DFT results

r2SCAN run on Ba₂CuPdO₄ [C2/m] finished: enthalpy of formation = -1.83 eV atom⁻¹
PBE run on Ra₂SrMoO₆ [I4/m], compare: mixture finished: equilibrium volume V_0 (GGA-PBE) = 16.62 A^3/atom, ΔE_f (PBE) = -2.562 eV atom⁻¹
r2SCAN+rVV10 run on CsBiFe₂O₅ [P4/mmm] finished: enthalpy of formation = -1.57 eV atom⁻¹
HSE06 run on HgI₂ [R-3m] finished: calculated direct band gap = 2.87 eV; vs measured: HgI2 (tetragonal (red), P42/nmc): band gap = 2.1 eV (single crystal)